{"compound": "CaYPS", "space_group": "P4/mmm", "method": "r2SCAN", "formation energy from the elements [eV per atom]": -2.11}
{"compound": "ZnIn₂Se₄", "space_group": "Amm2, No. 38", "method": "HSE06", "computed band gap [eV]": 1.02, "experimental value": "ZnIn2Se4 (phase not stated): band gap = 1.82 eV (single crystal, photoelectric measurements)"}
{"compound": "Rh₂ZnH₂", "space_group": "Imm2, No. 44", "method": "PBEsol", "volumetric mass density [g/cm3]": 10.10, "density of states at the Fermi level [per eV per atom]": 0.34}
{"compound": "CsTlTe", "space_group": "P6₃mc, No. 186", "method": "PBE", "magnetization M [μ_B/atom]": 0.00}